1. CSe2 [P63/mmc], at 4 GPa: DFT (LDA) (remark: doubtful: it includes the strain energy of another functional's geometry) enthalpy relative to the P42/mnm structure 429.3 meV/atom